Calculated properties

[vdW-DF-cx] PdAu4Ag4 [I4/mmm, tetragonal]: N(E) within ~0.2 eV of EF = 0.256 states/eV per atom